Calculations on radium ruthenium fluoride (RaRuF6) (space group #166) with DFT-r2SCAN yield a d_NN(Ru–F) of 1.92 angstrom and a d_NN(Ra–F) of 2.86 angstrom.

Calculations on europium nickel silicide (Eu3Ni6Si2) (space group #229) with DFT-r2SCAN yield a d_NN(Ni–Si) of 2.42 angstrom and a d_NN(Eu–Ni) of 2.87 angstrom.

Calculations on Rh3GeB (space group #127) with DFT-r2SCAN yield a d_NN(Rh–B) of 2.07 angstrom and a d_NN(Rh–Ge) of 2.49 angstrom.

With r²SCAN+rVV10, we obtain for rubidium potassium bismuth bromide (Rb2KBiBr6) (space group #14) a d_NN(Bi–Br) of 2.85 angstrom, a d_NN(K–Br) of 3.15 angstrom and a d_NN(Rb–Br) of 3.39 angstrom.

With r²SCAN+rVV10, we obtain for CaSn3Br8 (space group R-3m) a d_NN(Ca–Br) of 2.90 angstrom and a d_NN(Sn–Br) of 2.99 angstrom.

With DFT-r2SCAN, we obtain for cesium barium lead fluoride (Cs3BaPb2F9) (space group #164) a d_NN(Pb–F) of 2.39 angstrom, a d_NN(Ba–F) of 2.54 angstrom and a d_NN(Cs–F) of 3.22 angstrom.

With DFT-r2SCAN, we obtain for YRh2 intermetallic (space group #194) a Rh–Rh nearest-neighbor distance of 2.62 angstrom and a d_NN(Y–Rh) of 3.09 angstrom.

Calculations on C14H20Cl2N2Na2O7S2 (space group #5) with r²SCAN+rVV10 yield a d_NN(O–H) of 0.97 angstrom, a d_NN(C–H) of 1.08 angstrom, a C–C nearest-neighbor distance of 1.39 angstrom, a d_NN(O–S) of 1.45 angstrom, a d_NN(N–S) of 1.60 angstrom and a d_NN(N–Cl) of 1.76 angstrom.

Calculations on Lu7Pd2Te2 (space group Imm2) with DFT-r2SCAN yield a d_NN(Lu–Pd) of 2.79 angstrom and a d_NN(Lu–Te) of 3.05 angstrom.

Calculations on CaY2Ni4Ga2 intermetallic (space group #12) with DFT-r2SCAN yield a d_NN(Ni–Ga) of 2.37 angstrom, a d_NN(Ca–Ni) of 2.79 angstrom and a d_NN(Y–Ni) of 2.80 angstrom.

Calculations on MgPtAg (space group C2/m) with DFT-r2SCAN yield a d_NN(Mg–Pt) of 2.69 angstrom and an Ag–Ag nearest-neighbor distance of 2.76 angstrom.

Calculations on barium zinc silicide (Ba2Zn5Si3) (space group #99) with DFT-r2SCAN yield a Si–Si nearest-neighbor distance of 2.50 angstrom, a d_NN(Zn–Si) of 2.59 angstrom and a d_NN(Ba–Si) of 3.35 angstrom.

With DFT-r2SCAN, we obtain for MgPd2Zn3 (space group C2/m) a d_NN(Pd–Zn) of 2.58 angstrom and a d_NN(Mg–Pd) of 2.69 angstrom.

Calculations on double perovskite Sr2NiTeO6 (space group #12) with r²SCAN+U yield a d_NN(Te–O) of 1.92 angstrom, a d_NN(Ni–O) of 2.07 angstrom and a d_NN(Sr–O) of 2.52 angstrom.

With r²SCAN+U+rVV10, we obtain for WH2Br6 (space group #15) a d_NN(H–Br) of 1.44 angstrom and a d_NN(W–Br) of 2.44 angstrom.

With DFT-r2SCAN, we obtain for ZrIr4Si2 (space group Pnma) a d_NN(Ir–Si) of 2.34 angstrom and a d_NN(Zr–Ir) of 2.70 angstrom.

Calculations on rubidium manganese zirconium sulfide (RbMnZrS3) (space group #63) with DFT-r2SCAN yield a d_NN(Mn–S) of 2.33 angstrom, a d_NN(Zr–S) of 2.63 angstrom and a d_NN(Rb–S) of 3.33 angstrom.

Calculations on cesium rubidium hydride (CsRb2H3) (space group #164) with r²SCAN+rVV10 yield a d_NN(Rb–H) of 2.98 angstrom and a d_NN(Cs–H) of 3.12 angstrom.

Calculations on dititanium carbide (space group #60) with DFT-r2SCAN yield a d_NN(Ti–C) of 2.12 angstrom.

Calculations on potassium lead lanthanum bromide (KPb2LaBr8) (space group #10) with r²SCAN+rVV10 yield a d_NN(La–Br) of 2.93 angstrom, a d_NN(Pb–Br) of 2.94 angstrom and a d_NN(K–Br) of 3.18 angstrom.

Calculations on Ca3Cu2Ni(PO4)4 (space group #4) with r²SCAN+U yield a d_NN(P–O) of 1.51 angstrom, a d_NN(Cu–O) of 1.89 angstrom, a d_NN(Ni–O) of 2.00 angstrom and a d_NN(Ca–O) of 2.29 angstrom.

With r²SCAN+U+rVV10, we obtain for Cs3VBr7 (space group P4/mbm) a d_NN(V–Br) of 2.47 angstrom and a d_NN(Cs–Br) of 3.58 angstrom.

With DFT-r2SCAN, we obtain for barium yttrium palladium oxide (Ba3YPd2O9) (space group #164) a d_NN(Pd–O) of 1.95 angstrom, a d_NN(Y–O) of 2.19 angstrom and a d_NN(Ba–O) of 2.84 angstrom.

With DFT-r2SCAN, we obtain for Pt2Zn intermetallic (space group #10) a d_NN(Pt–Zn) of 2.60 angstrom.